First-principles data

Q: What does vdW-DF2 give for a neutral scandium vacancy in AsBaO5Sc (C2/c) (32-atom simulation cell)?
A: The net magnetic moment of the simulation cell (spin only) is 3 Bohr magnetons and the maximum site-projected spin moment is 0.656 Bohr magnetons.

Task: estimate the DFT (r2SCAN) result for In substituting for Pb in AgPb2ClBr4 (C2/m) (1 in 6).
Answer: net magnetic moment of the simulation cell (spin only) 1 Bohr magnetons and maximum site-projected spin moment 0.351 Bohr magnetons

Q: What does DFT (PBEsol) give for an indium substitutional on zinc (site 1 of 3) in Cd5Se6Te2Zn3 (R3m) (1-in-9 replacement) (remark: doubtful: it relaxed to a cell whose proportions differ from the given one's by over 8%)?
A: The net magnetic moment of the simulation cell (spin only) is 0.105 Bohr magnetons and the maximum site-projected spin moment is 0.022 Bohr magnetons.

Q: What does LDA+U give for a bismuth substitutional on selenium (next to 1 Mg and 3 Zn) in Cd2Mg3Se6Zn (P3m1) (1-in-24 replacement) (remark: doubtful: the moment doesn't fit the electron count, so bands are partly filled on this k-mesh)?
A: The net magnetic moment of the simulation cell (spin only) is 0.556 Bohr magnetons and the maximum site-projected spin moment is 0.215 Bohr magnetons.